Compound; Symmetry; Method; Shear modulus [GPa]; Young's modulus [GPa]
HfW2O8; P213; DFT (r2SCAN); 34; 93